| Crystal | Symmetry | Case | Functional | Result |
|---|---|---|---|---|
| HfTi₅N₆ | P2/m | -3.6% biaxial strain in the (001) plane | DFT (PBEsol) | density of states within about 0.4 eV of the Fermi level 0.368 states/eV per atom; energy relative to the unstrained cell 45.85 meV/atom; mean in-plane stress, positive in tension -21.80 GPa |
| Pt₃Pd₅Ge₈ | Pm | - | DFT (PBE) | density of states within about 0.4 eV of the Fermi level 0.308 states/eV per atom |